| crystal | symmetry | case | method | result |
|---|---|---|---|---|
| AuBaAs2 | Cmcm, no. 63 | - | HSE06 | volume per atom 24.9 A^3/atom |
| RbKH2F4 | I422, no. 97 | - | HSE06 | volume per atom 15.0 A^3/atom |
| LaAl | Pm-3m | - | PET-OMAD-S (machine-learned potential) | volume per atom 26.0 A^3/atom |
| HgSn2Pb3Te6 | C2/m, no. 12 | - | rMGGAC | DOS within ~0.4 eV of EF 0.169 states/eV per atom |
| ZnNaRbS2 | C2/c, no. 15 | - | PET-OMat-S+D3(BJ) (machine-learned potential) | lowest ω_opt(Γ) (< 0 if imaginary) 38.84 cm-1 |
| ZnTiF6 (zinc hexafluorotitanate) | Fm-3m, no. 225 | - | PBEsol+U | bulk modulus 105 GPa |
| Mo2CSi | Pmm2 | - | rMS-RPBEl | volume per atom 12.8 A^3/atom |
| Ga5P4Sb | R3m | - | r2SCAN | mass density 4.520 g cm⁻³; average distance from each atom to its closest neighbor 2.381 angstrom; lattice constant a 3.948 angstrom; unit-cell edge length c 48.52 angstrom; mean distance between the gallium site and the 4 closest atoms 2.423 angstrom |
| Au8WHf | Cmmm, no. 65 | - | PET-MAD-S 1.6 (machine-learned potential) | bulk modulus 135 GPa |
| Li2RaGeSe4 | I-42m | +0.8% biaxial strain in the (001) plane | PBEsol | strain energy 0.694 meV per atom; average in-plane stress (tensile positive) 0.530 GPa |
| Zn3Pd3Mg5Lu | Imm2, no. 44 | - | HSE06 | DOS within ~0.4 eV of EF 0.315 states/eV per atom |
| Zr6AlGa2N3 | C2/m | - | LDA (VWN) | DOS within ~0.4 eV of EF 0.379 states/eV per atom |